## freestanding (101)-oriented tetragonal HfO2 (P42/nmc) thin film with a thickness of 5 cation layers, orientation referred to a 3.6 Å × 3.6 Å × 5.2 Å cell, in-plane strain εxx = εyy = -1.5%, uncovered faces
r2SCAN+rVV10 results
remark: not checked against measurements
average Bader charge on the cations of cation plane 1, counting inwards from the surface (mean of the two sides): 2.67 e
average Bader charge on the cations of cation plane 2, counting inwards from the surface (mean of the two sides): 2.68 e
average Bader charge on the cations of cation plane 3, counting inwards from the surface (mean of the two sides): 2.68 e

## vacuum-separated ZrO2 (111) slab containing 5 cation planes and constructed from the cubic structure (space group Fm-3m), in-plane lattice relaxed, with areas as cut, bare, held to its symmetry
r2SCAN+rVV10 results
remark: not checked against measurements; keeps its phase only while its symmetry is held
average Bader charge on the cations of cation plane 1, counting inwards from the surface (mean of the two sides): 2.69 e
average Bader charge on the cations of cation plane 2, counting inwards from the surface (mean of the two sides): 2.71 e
average Bader charge on the cations of cation plane 3, counting inwards from the surface (mean of the two sides): 2.71 e